Calculations on a C atom (in C4H9Cl2HfO; bonded to O and 3 C) of the adsorbed product of the step O-HfCl3* + tBuOH → O-HfCl2(OtBu)* + HCl (earlier: HfCl4 binds at O-H and loses Cl as HCl) on silanol-terminated SiO2 (α-cristobalite, (101) face) with 4.9 single ≡Si–OH sites per nm² (adsorption density 0.61 nm⁻²) with r²SCAN ΔSCF on r²SCAN+rVV10 geometries (remark: its lab check passed, but had no case like this; the product may have lower forms) yield a C 1s core ionization energy (relative to the vacuum level of the surface with no adsorbate, calibrated using one experimental peak) of 292.05 eV.
Calculations on the cyclo[C(CH2CH3)(Si)CHCHCHCH] ring adsorbed on Si-terminated IrSi(011) (b < a < c setting) with r²SCAN+rVV10//rev-vdW-DF2 (remark: the same calculation in rev-vdW-DF2 missed its lab check) yield a formation energy referenced to gas-phase CH4, SiH4 and H2 of 5.97 eV.
Calculations on the surface reaction Al(CH3CH(CH2)CH3)2Cl(ads) → Al(CH3CH(CH2)CH3)Cl(ads) + CH3CH(CH2)CH3(ads) on NiAl(110) with mixed Al/Ni termination with rev-vdW-DF2 (remark: this method missed its lab check) yield an Ea from the adsorbed reactant of 0.28 eV and a transition-state energy relative to the gas-phase reactant of -1.26 eV.
With detailed balance with unit sticking on optB88-vdW//rev-vdW-DF2, we obtain for CH3 adsorbed on Al/Co-terminated CoAl(110) (remark: the same calculation in rev-vdW-DF2 missed its lab check on binding energies) a log10(kd/s⁻¹) for desorption at 200 °C of -5.8, a log10(kd/s⁻¹) for desorption at 300 °C of -1.9 and a log10(kd/s⁻¹) for desorption at 400 °C of 0.8.